DFT results

Formula; Case; Theory; Remark; Hf 4f7/2 chemical shift referenced to the substrate's own Hf 4f7/2 line [eV]; Initial-state Hf 4f7/2 chemical shift referenced to the substrate signal [eV]; Final-state contribution to the Hf 4f7/2 core-level shift relative to the substrate peak [eV]
clean (-111)-oriented monoclinic HfO2 surface; "surface Hf atom (bonded to 6 O, and to Cl of the adsorbate; 1.3 Å below the adsorbate-free surface's top heavy atom; one of 4 alike) beside the adsorbed product of the step ZrCl4 → ZrCl3* + Cl*, coverage 0.76 per nm²"; r²SCAN ΔSCF on r²SCAN+rVV10 geometries; "its lab check passed, but had no case like this; the product may have lower forms; less sure for a transition metal in a compound"; 0.17; 0.16; 0.01